DFT-LDA predicts that a (001) slab of VPbO3Cl (Pnma, no. 62) (d_slab = 10.7 Å) (remark: doubtful: it includes the strain energy of another functional's geometry) has a specific surface energy of 0.3 J/m². r²SCAN gives the (11-20) surface of MgCdZn3Te5 (R3m) (6.6 Å film) a specific surface energy of 0.3 J/m². r²SCAN predicts that a (100) slab of PdTa5 (Cmmm, no. 65) (d_slab = 9.2 Å) has a specific surface energy of 2.4 J/m². r²SCAN predicts that Sb_Pt^{0} in PdPt4MgSb (P4/mmm, no. 123) (28-atom simulation cell) has a DOS within ~0.4 eV of EF of 0.320 states/eV per atom. HSE predicts that a (10-10) slab of Cu3Ti2Si (P6_3/mmc, no. 194) (d_slab = 8.4 Å) has a DOS within ~0.2 eV of EF of 0.327 states/eV per atom, a DOS spin polarization near EF of 27.32 % and a largest single-site spin moment (m_max) of 1.329 μ_B. rev-vdW-DF2 gives Zn4SSe2Te (R3m, no. 160) (remark: doubtful: it includes the strain energy of another functional's geometry) a heat of formation of -0.6 eV atom⁻¹. GGA-PBEsol predicts that 9R-BaGeO3 (R-3m) has a calculated VBM–CBM gap of 2.0 eV. HSE predicts that a substitutional vanadium impurity at the Ni site (8-fold site) in Ni5Si3 (P6_3/mcm, no. 193) (1 out of 20) has an energy of substitution of 0.6 eV. r²SCAN predicts that a (100) slab of Mg5S4Se (I4/mmm, no. 139) (d_slab = 7.4 Å) has an ionization potential of 4.9 eV. HSE gives a (001) slab of FeSc4Te (C2/c, no. 15) (d_slab = 10.1 Å) a DOS within ~0.2 eV of EF of 0.632 states/eV per atom. MS0 gives V_Rh^{0} (site 3 of 3) in AuRh4La2As3 (P-4m2, no. 115) (30-atom simulation cell) a DOS within ~0.4 eV of EF of 0.556 states/eV per atom. DFT-LDA predicts that the (11-20) surface of Ni2AgIn2 (P3m1) (6.4 Å film) has a WF of 4.7 eV. DFT-LDA predicts that a (101) slab of CuRh (I4_1/amd, no. 141) (d_slab = 9.9 Å) has a WF of 4.9 eV. rSCAN gives Al_Mn^{0} in Al8Mn4Sc (I4/mmm, no. 139) (26-atom supercell, referenced to the pure elements) (remark: doubtful: it includes the strain energy of another functional's geometry) an energy of formation of 0.0 eV. GGA-PBEsol predicts that a (001) slab of Zn2Ag2Au3 (C2/m, no. 12) (d_slab = 18.9 Å) has a DOS within ~0.2 eV of EF of 0.312 states/eV per atom. HSE06+D3 predicts that a two-dimensional (2D) nanosheet of Sn3S4Se2 (R3, no. 146) (1 layer thick) has a calculated smallest direct gap of 2.417 eV. r²SCAN gives a (010) slab of Ti3Hf2Ge4 (P2_1/c, no. 14) (d_slab = 3.4 Å) an avg. NN distance rNN of 2.600 Å, a height difference between the highest and lowest nuclei in the film of 2.266 Å and a shortest interatomic distance of 2.561 Å. GGA-PBEsol predicts that Br_O (site 5 of 5) in IrBaO3 (C2/c, no. 15) (1 out of 18) has a DOS within ~0.4 eV of EF of 0.544 states/eV per atom. SOGGA gives a neutral Ca interstitial in Ca5P3H (P63/mcm) (36-atom cell) (remark: doubtful: the moment doesn't fit the electron count, so bands are partly filled on this k-mesh) a total magnetic moment per cell of 1.165 μ_B and a largest single-site spin moment (m_max) of 0.082 μ_B. EAM (force field) predicts that the (100) surface of Ti4CoCu3 (I4mm) (8.6 Å film) has a specific surface energy of 1.5 J/m². HSE gives a (100) slab of AlPtLaSi2 (I4mm, no. 107) (d_slab = 6.5 Å) a WF of 3.9 eV. rVV10 gives Br_Se (site 2 of 3) in Pt5Se6Te4 (P-1, no. 2) (1 out of 12) a unit-cell edge length a of 3.960 Å, a unit cell dimension b of 6.661 Å, a cell length c of 14.58 Å, an average bond length at the dopant site (3 nearest neighbors) of 2.735 Å and a relative change in mean atomic volume of 0.846 %. GGA-PBEsol gives Sr substituting for Ca in CaCu4In (F-43m) (1 in 4) an energy of substitution of 0.6 eV. GGA-PBEsol gives NiLuYbBaO5 (Imm2, no. 44) (remark: doubtful) a ΔE_mix vs. Immm BaYb2NiO5 and Immm BaLu2NiO5 of -0.131 meV/atom. GGA-PBEsol predicts that the (010) surface of RbBr2Cl (Cm) (7.7 Å film) has an ionization potential of 5.8 eV. GGA-PBEsol gives V_Ga^{0} (8-fold site) in Ga3AgAu4Ca2 (P-4m2, no. 115) (30-atom simulation cell) a DOS within ~0.4 eV of EF of 0.401 states/eV per atom. HSE predicts that a neutral P-on-Ga antisite (site 2 of 5) in Ga5PAs2Sb2 (P1) (30-atom cell, from the pure elements) (remark: doubtful: it includes the strain energy of another functional's geometry) has an energy of formation of 2.6 eV. PET-MAD-S 1.6 (machine-learned potential) gives Bi_Ti in AlTi2N MAX phase (1 out of 16) an energy of substitution of 5.3 eV. r²SCAN gives Nb_W^{0} (next to 4 V and 4 W) in W2VNb (F-43m, no. 216) (32-atom simulation cell) an average displacement of first-nearest-neighbor atoms away from the defect site of 0.026 Å and a largest atomic shift in the host crystal of 0.027 Å. HSE gives AlNi2Ge3 (C222_1, no. 20) a heat of formation of -0.3 eV atom⁻¹. HSE predicts that Pt_Nb in A15 Nb3Si (1 out of 24) has a DOS within ~0.4 eV of EF of 0.674 states/eV per atom. r²SCAN gives ZrBaGeO5 (C2/c, no. 15) a unit-cell edge length a of 7.157 Å, a unit cell dimension b of 9.602 Å and a cell length c of 7.638 Å.